DFT results

Crystal  Case  Theory  Mean Hf–OAr bond length [Å]  avg. d(Hf–N_ring) [Å]  ⟨r(Hf–O_OH)⟩ [Å]  Average Hf–OH₂ bond length [Å]  H-bond count with outer waters (solute as donor)  Number of HOH···solute hydrogen bonds from the outer waters
aqueous [Hf(C9H6NO)(OH)3(H2O)]  octahedral, singlet, ligand bound by 1 phenolic O and 1 ring N; ligand, in any protonation state: 8-hydroxyquinolinate  B3LYP-D4/C-PCM with 12 explicit outer waters  2.132  2.381  2.037  2.264  5  6